First-principles data

GW (G₀W₀@PBE) predicts that KLi₂Sb (space group Fm3̄m, No. 225) has a theoretical bandgap energy of 2.34 eV.
OFR2 gives Pd4AgAl5 (space group P4/mmm) a density of states N(E) averaged over approximately E_F ± 0.2 eV of 0.291 states/eV per atom.